Calculated properties

Mg2MnSnO6 [R3] was studied in r2SCAN+U, where its bandgap pressure coefficient αP equals 30.6 meV/GPa, its theoretical volume deformation potential of the band gap aV equals -5.77 eV, its theoretical direct band gap deformation potential ∂Eg,dir/∂ln V equals -5.40 eV, its fractional change in magnetic moment per fractional change in volume equals 0.54 and its bulk modulus (K) equals 189 GPa.
Ca3Si2As4 [P21/c] was studied in r²SCAN, where its bandgap pressure coefficient αP equals -45.6 meV/GPa, its theoretical volume deformation potential of the band gap aV equals 2.48 eV, its theoretical direct band gap deformation potential ∂Eg,dir/∂ln V equals 2.44 eV and its bulk modulus (K) equals 54.3 GPa.
Within r2SCAN+rVV10, CuSeO₃ [C2/m] is found to have a bandgap pressure coefficient αP of -7.1 meV/GPa, a theoretical volume deformation potential of the band gap aV of 0.21 eV, a theoretical direct band gap deformation potential ∂Eg,dir/∂ln V of 0.43 eV, a fractional change in magnetic moment per fractional change in volume of 0.09 and a bulk modulus (K) of 29.0 GPa.
Within r²SCAN, hexagonal YH₃ [P6₃cm] is found to have a bandgap pressure coefficient αP of -28.8 meV/GPa, a theoretical volume deformation potential of the band gap aV of 2.33 eV, a theoretical direct band gap deformation potential ∂Eg,dir/∂ln V of 2.33 eV and a bulk modulus (K) of 81.0 GPa. Experiment gives YH3 (P-3c1) a bulk modulus of 77.5 GPa.
Within r2SCAN+rVV10, WSeS [P6̄m2] is found to have a bandgap pressure coefficient αP of -24.9 meV/GPa, a theoretical volume deformation potential of the band gap aV of 1.02 eV, a theoretical direct band gap deformation potential ∂Eg,dir/∂ln V of -1.51 eV and a bulk modulus (K) of 40.8 GPa.
Within r2SCAN+U, SrCr₂(SeO₃)₄ [P2/m] is found to have a bandgap pressure coefficient αP of 12.0 meV/GPa, a theoretical volume deformation potential of the band gap aV of -0.68 eV, a theoretical direct band gap deformation potential ∂Eg,dir/∂ln V of -1.19 eV, a fractional change in magnetic moment per fractional change in volume of 0.06 and a bulk modulus (K) of 56.9 GPa.
Within r²SCAN, AgHf(BO₃)₂ [C2/c] is found to have a bandgap pressure coefficient αP of -1.2 meV/GPa, a theoretical volume deformation potential of the band gap aV of 0.16 eV, a theoretical direct band gap deformation potential ∂Eg,dir/∂ln V of -0.16 eV, a fractional change in magnetic moment per fractional change in volume of 0.04 and a bulk modulus (K) of 134 GPa.
Within r²SCAN, Cu3NbSe2S2 [Cmm2] is found to have a bandgap pressure coefficient αP of -11.3 meV/GPa, a theoretical volume deformation potential of the band gap aV of 0.46 eV, a theoretical direct band gap deformation potential ∂Eg,dir/∂ln V of 0.82 eV and a bulk modulus (K) of 41.1 GPa.
BaTaSbS₆ [P312] was studied in r2SCAN+rVV10, where its bandgap pressure coefficient αP equals -21.2 meV/GPa, its theoretical volume deformation potential of the band gap aV equals 0.83 eV, its theoretical direct band gap deformation potential ∂Eg,dir/∂ln V equals 0.07 eV and its bulk modulus (K) equals 39.0 GPa.
SrAg₂F₆ [Cmcm] was studied in r²SCAN, where its bandgap pressure coefficient αP equals 14.0 meV/GPa, its theoretical volume deformation potential of the band gap aV equals -0.51 eV, its theoretical direct band gap deformation potential ∂Eg,dir/∂ln V equals -0.41 eV, its fractional change in magnetic moment per fractional change in volume equals 0.07 and its bulk modulus (K) equals 36.4 GPa.
Within r2SCAN+rVV10, YI3 [R-3] is found to have a bandgap pressure coefficient αP of -294 meV/GPa, a theoretical volume deformation potential of the band gap aV of 3.45 eV, a theoretical direct band gap deformation potential ∂Eg,dir/∂ln V of 1.90 eV and a bulk modulus (K) of 11.8 GPa.
Ag₂Cu₃F₈ [C2/m] was studied in r²SCAN, where its bandgap pressure coefficient αP equals -45.8 meV/GPa, its theoretical volume deformation potential of the band gap aV equals 1.35 eV, its theoretical direct band gap deformation potential ∂Eg,dir/∂ln V equals 1.11 eV, its fractional change in magnetic moment per fractional change in volume equals 0.00 and its bulk modulus (K) equals 29.5 GPa.
Within r²SCAN, Rb₂Si₂O₅ [C2/c] is found to have a bandgap pressure coefficient αP of 141 meV/GPa, a theoretical volume deformation potential of the band gap aV of -4.75 eV, a theoretical direct band gap deformation potential ∂Eg,dir/∂ln V of -4.75 eV and a bulk modulus (K) of 33.7 GPa.
V₅Se₄S₄ [C2/m] was studied in r²SCAN, where its bandgap pressure coefficient αP equals -2.7 meV/GPa, its theoretical volume deformation potential of the band gap aV equals 0.19 eV, its theoretical direct band gap deformation potential ∂Eg,dir/∂ln V equals 0.01 eV, its fractional change in magnetic moment per fractional change in volume equals 0.35 and its bulk modulus (K) equals 69.5 GPa.
Within r2SCAN+rVV10, C₄H₆CdO₂S₄ [C2/c] is found to have a bandgap pressure coefficient αP of -56.1 meV/GPa, a theoretical volume deformation potential of the band gap aV of 0.94 eV, a theoretical direct band gap deformation potential ∂Eg,dir/∂ln V of 0.91 eV and a bulk modulus (K) of 16.9 GPa.
Within r²SCAN, Ba₄MnGa₂S₆F₄ [Cmce] is found to have a bandgap pressure coefficient αP of -31.8 meV/GPa, a theoretical volume deformation potential of the band gap aV of 1.67 eV, a theoretical direct band gap deformation potential ∂Eg,dir/∂ln V of 1.63 eV, a fractional change in magnetic moment per fractional change in volume of 0.02 and a bulk modulus (K) of 52.7 GPa.
Within r2SCAN+rVV10, Cs₄BrCl₃ [Pm3̄m] is found to have a bandgap pressure coefficient αP of 135 meV/GPa, a theoretical volume deformation potential of the band gap aV of -2.09 eV, a theoretical direct band gap deformation potential ∂Eg,dir/∂ln V of -2.09 eV and a bulk modulus (K) of 15.4 GPa.
Within r2SCAN+U, Co8O2(TeO6)(AsO4)2 [P21/c] is found to have a bandgap pressure coefficient αP of -7.4 meV/GPa, a theoretical volume deformation potential of the band gap aV of 1.04 eV, a theoretical direct band gap deformation potential ∂Eg,dir/∂ln V of 1.07 eV, a fractional change in magnetic moment per fractional change in volume of 0.07 and a bulk modulus (K) of 140 GPa.
K₃MnO₃ [P2₁/c] was studied in r2SCAN+U, where its bandgap pressure coefficient αP equals 55.1 meV/GPa, its theoretical volume deformation potential of the band gap aV equals -2.33 eV, its theoretical direct band gap deformation potential ∂Eg,dir/∂ln V equals -2.47 eV, its fractional change in magnetic moment per fractional change in volume equals 0.11 and its bulk modulus (K) equals 42.3 GPa.
SnIrSe [P21/c] was studied in r²SCAN, where its bandgap pressure coefficient αP equals 4.8 meV/GPa, its theoretical volume deformation potential of the band gap aV equals -0.63 eV and its bulk modulus (K) equals 131 GPa.
Within r2SCAN+rVV10, Nb₃Br₈ [P3̄m1] is found to have a bandgap pressure coefficient αP of -17.6 meV/GPa, a theoretical volume deformation potential of the band gap aV of 0.47 eV, a theoretical direct band gap deformation potential ∂Eg,dir/∂ln V of 0.31 eV, a fractional change in magnetic moment per fractional change in volume of 0.21 and a bulk modulus (K) of 26.9 GPa.
C₁₂H₂₄CaCl₂N₆O₇ [C2] was studied in r2SCAN+rVV10, where its bandgap pressure coefficient αP equals -55.9 meV/GPa, its theoretical volume deformation potential of the band gap aV equals 0.98 eV, its theoretical direct band gap deformation potential ∂Eg,dir/∂ln V equals 0.53 eV and its bulk modulus (K) equals 17.4 GPa.
Within r2SCAN+U, GdFeO3-type SmTiO₃ (remark: 4f levels left out; 4f moments left out) is found to have a bandgap pressure coefficient αP of -11.6 meV/GPa, a theoretical volume deformation potential of the band gap aV of 2.18 eV, a theoretical direct band gap deformation potential ∂Eg,dir/∂ln V of 2.07 eV, a fractional change in magnetic moment per fractional change in volume of 0.09 and a bulk modulus (K) of 188 GPa.
Ca₂GeSe₄ [Ama2] was studied in r2SCAN+rVV10, where its bandgap pressure coefficient αP equals -41.0 meV/GPa, its theoretical volume deformation potential of the band gap aV equals 1.48 eV, its theoretical direct band gap deformation potential ∂Eg,dir/∂ln V equals 1.48 eV and its bulk modulus (K) equals 36.2 GPa.